Simulation summary

Q: What does RPBE give for cubic Ni4ScSn(111) in F-43m (remark: on the Sn side of (111), next to Ni and Sc)?
A: The dissociative adsorption barrier of gas-phase CO (RPBE) is 1.03 eV and the CO dissociation TS energy (RPBE) is 1.03 eV.

Q: What does RPBE give for rhombohedral C3Hf2Nb2(10-17) in R-3m (remark: on (10−17), with the saddle 1.00 eV below the gas)?
A: The dissociative adsorption barrier of gas-phase CO (RPBE) is 0.00 eV.